Calculated properties

r2SCAN predicts that ScRaAtO<sub>6</sub> in P312, No. 149 has an energy separation between the two highest valence bands of 0.15 eV.

r2SCAN+rVV10 predicts that CsAgCu2Br4 in I222 has an energy separation between the two highest valence bands of 0.55 eV.

r2SCAN predicts that KSc(CO$_{3}$)$_{2}$ in #148 has an energy separation between the two highest valence bands of 0.00 eV.

r2SCAN gives PaLaCa<sub>2</sub>O<sub>6</sub> in R3, No. 146 an energy separation between the two highest valence bands of 0.03 eV.